DFT results

Calculations on Sc2In2P3F3 (space group #5) with GW (G₀W₀@r2SCAN) yield a theoretical electronic band gap of 1.36 eV.
Calculations on LaFCl2 (space group #160) (+1.5% uniaxial deformation along [1-100]) with PET-MAD-S 1.6+D3(BJ) (machine-learned potential) yield an E(ε) − E(0) of 1.243 meV/atom and an applied uniaxial stress (σ > 0 for tension) of 1.136 GPa.
Calculations on BeCd6Te7 (space group R3) with PET-OMAD-S (machine-learned potential) yield a mean atomic volume of 32.1 A^3/atom.
With GFN1-xTB (tight binding), we obtain for ZrSi5N8 (space group F-43m) (on the lattice of GeSi5N8) (remark: doubtful) an average electron effective mass of 3.91 m_0.